Computed values

| formula | space group | theory | remark | enthalpy of formation [eV per atom] |
|---|---|---|---|---|
| MoP3TaW | R3 | RPA@r²SCAN | - | -0.68 |
| AsLa2Te | R-3m | HSE06 | - | -1.89 |
| Ag2BaGaGe | I-4m2 | LDA+SOC | doubtful: it includes the strain energy of another functional's geometry | -0.27 |
| Rb2PdF5 | P4/mmm | MS0 | doubtful: it includes the strain energy of another functional's geometry | -2.24 |